Computed values

Compound & Symmetry & System & Theory & Remark & Result \\
\hline
Fe2 Hf1 Sn3 & Cmmm & - & TM & - & calculated bandgap energy 0.0 eV \\
Cr2 Hf3 In3 & Immm & AFM, alternating (010) planes & r²SCAN & - & calculated bandgap energy 0.0 eV \\
Bi1 C3 Lu1 N6 & R3 & +2% biaxial strain parallel to (0001), zero out-of-plane strain & HLE16 & - & directionally averaged hole effective mass (harmonic mean) 2.384 m0 \\
Ca2TiO4 & I4/mmm & - & r²SCAN & - & E$_{form}$ -3.4 eV/atom \\
Cd1 Hg1 Mg2 Se4 & I$\bar{4}$2m & - & r²SCAN & - & effective mass of electrons 0.15 m0 \\
Cl3 Cs1 Li2 & P$\bar{4}$m2 & lattice parameters set to CsLi$_{2}$Br$_{3}$ values & AM05 & - & bulk modulus 9 GPa \\
Al1 As7 Ga1 In5 & R3m & - & MS-B86bl & doubtful: it includes the strain energy of another functional's geometry & E$_{form}$ -0.1 eV/atom \\
Co8 Mo1 Nb2 W1 & P3m1 & - & HSE12 & doubtful: a missing or small moment may come from starting with too little spin, or none & volume per atom 12 Å³ per atom \\